Simulation summary

[r²SCAN] cubic Co4HfMn (F-43m): mean Bader charge (Hf) = 1.56 e, mean Bader charge (Mn) = 0.44 e, mean Bader charge (Co) = -0.50 e
[r2SCAN+rVV10] rhombohedral Cm2TeI2 (R-3m): mean Bader charge (Cm) = 1.42 e, mean Bader charge (Te) = -1.49 e, mean Bader charge (I) = -0.68 e
[r²SCAN] tetragonal AuGa3Sc4 (P4/mmm): mean Bader charge (Sc) = 1.46 e, mean Bader charge (Au) = -1.73 e, mean Bader charge (Ga) = -1.37 e
[r²SCAN] tetragonal scheelite LuNbO4: mean Bader charge (Lu) = 2.28 e, mean Bader charge (Nb) = 2.80 e, mean Bader charge (O) = -1.27 e